substrate-free Hf0.5Zr0.5O2 film 3 cation layers thick, cut parallel to the (011) plane of the non-polar Pbcn crystal, Miller indices referred to a 4.9 × 5.7 × 5.2 Å cell, alternating Hf and Zr planes, clean surface / one-shot HSE06 on r²SCAN+rVV10 orbitals and geometries (remark: not checked against measurements; it may have no barrier to the lower form; only metastable; the k-mesh can miss a band edge) / E_vac − E_VBM at the surface with the higher E_vac: 7.80 eV / ionization potential (IP) at the face with the lower vacuum level: 7.37 eV / EA (higher-vacuum-level surface): 2.85 eV / electron affinity of the surface with the lower vacuum level: 2.42 eV / computed electronic band gap (counting any surface states): 4.95 eV
substrate-free ZrO2 film with a thickness of 2 cation layers, cut parallel to the (001) plane of the polar Pca21 crystal, bulk P ∥ c, 1×2 cell, 1 × (O²⁻ addition at the +P face, O²⁻ removal at the −P face) per 53 Å² cell, ±P as cut / HSE06 on r²SCAN+rVV10 geometries (remark: not checked against measurements; the film left that phase as it relaxed, and what it became depends on the search; the k-mesh can miss a band edge) / ionisation potential at the positive polar surface: 8.13 eV / ionisation energy at the polarisation's negative face: 7.86 eV / electron affinity of the positive polar surface: 2.89 eV / electron affinity of the negative polar surface: 2.62 eV / computed electronic band gap (counting any surface states): 5.24 eV
substrate-free HfO2 film with a thickness of 8 cation layers, cut parallel to the (101) plane of the polar Pca21 crystal, c as the polar axis, uptake of 1 H2O per surface plus transfer of 1 H⁺ from the positive to the negative surface, cell area 36 Å² / one-shot HSE06 on r²SCAN+rVV10 orbitals and geometries (remark: not checked against measurements; sensitive to the arrangement of H; the k-mesh can miss a band edge) / ionisation potential at the positive polar surface: 7.06 eV / ionisation energy at the polarisation's negative face: 7.32 eV / electron affinity of the positive polar surface: 1.27 eV / electron affinity of the negative polar surface: 1.53 eV / computed electronic band gap (counting any surface states): 5.80 eV
free-standing (0001) film of 4 cation layers cut from hexagonal (P-3m1) La2O3, indices based on a 3.9 × 3.9 × 6.1 Å unit cell, +2% in-plane biaxial strain, no adsorbates / HSE06 on r²SCAN+rVV10 geometries (remark: this method missed its lab check; the k-mesh can miss a band edge) / ionisation potential from the bulk valence band maximum averaged over the two faces: 5.91 eV
a free-standing (-201) film of 6 cation layers cut from β (C2/m) Ga2O3, indexed on a 12.2 × 3.0 × 5.8 Å cell, 2×1 cell, with 1 × (3 O replaced by 2 N) on each face per 45 Å² cell / one-shot HSE06 on r²SCAN+rVV10 orbitals and geometries (remark: this method missed its lab check; the k-mesh can miss a band edge) / ionisation potential from the bulk valence band maximum averaged over the two faces: 8.39 eV
free-standing fluorite (Fm-3m) CeO2(110) slab with 7 cation layers, bare surfaces / one-shot HSE06 on r²SCAN+rVV10 orbitals and geometries (remark: not checked against measurements; the k-mesh can miss a band edge) / mean IE of the two faces: 5.65 eV
a free-standing (001) film of 6 cation layers cut from monoclinic (P21/c) HfO2, 2×1 cell, bare, doped with 1 Si for Hf per 53 Å² cell, dopants in the middle layers / one-shot HSE06 on r²SCAN+rVV10 orbitals and geometries (remark: not checked against measurements; the k-mesh can miss a band edge) / E_vac − E_VBM at the surface with the higher E_vac: 8.19 eV / ionization potential (IP) at the face with the lower vacuum level: 8.07 eV / EA (higher-vacuum-level surface): 2.90 eV / electron affinity of the surface with the lower vacuum level: 2.77 eV / computed electronic band gap (counting any surface states): 5.30 eV
substrate-free film of 6 cation planes cut parallel to (100) from a halite-type AlN crystal (Fm-3m), bare surfaces / r²SCAN+rVV10 (remark: not checked against measurements; the k-mesh can miss a band edge) / mean IE of the two faces: 4.94 eV / χ (mean of both faces): 1.13 eV / computed electronic band gap (counting any surface states): 3.80 eV
free-standing α-PbO2-type (Pbcn) GeO2(100) slab with 4 cation layers, Miller indices referred to a 4.3 × 5.3 × 4.8 Å cell, clean surface / one-shot HSE06 on r²SCAN+rVV10 orbitals and geometries (remark: this method missed its lab check; the k-mesh can miss a band edge) / ionisation potential from the bulk valence band maximum averaged over the two faces: 10.07 eV
a free-standing (0001) film of 3 cation layers cut from wurtzite (P63mc) ZnO, 2×2 cell, with 2 × (OH⁻ added on the positive face and H⁺ added on the negative face) per 36 Å² cell / HSE06 on r²SCAN+rVV10 geometries (remark: this method missed its lab check; sensitive to the arrangement of H; the k-mesh can miss a band edge) / ionisation potential from the bulk valence band maximum at the positively polarised face: 4.92 eV / ionization energy (IE) from the bulk VBM at the face with negative polarization charge: 5.86 eV
freestanding HfO2 membrane with (001) faces and 6 cation layers, derived from the monoclinic P21/c polymorph, 2×1 cell, bare, doped with 1 La for Hf and 1 interstitial H per 53 Å² cell, dopants in the middle layers / one-shot HSE06 on r²SCAN+rVV10 orbitals and geometries (remark: not checked against measurements; the k-mesh can miss a band edge) / E_vac − E_VBM at the surface with the higher E_vac: 8.19 eV / ionization potential (IP) at the face with the lower vacuum level: 7.97 eV / EA (higher-vacuum-level surface): 2.91 eV / electron affinity of the surface with the lower vacuum level: 2.68 eV / computed electronic band gap (counting any surface states): 5.28 eV